At the revTPSS level, orthorhombic Ca1 O8 Sb2 Sn1 (Cmmm, No. 65) shows a calculated E_gap of 1.10 eV.
According to DFT-HSE06, tetragonal Cd1 Mg2 O4 Zn1 (P-4m2, No. 115) (at 6 gigapascals) has a calculated E_gap of 3.02 eV.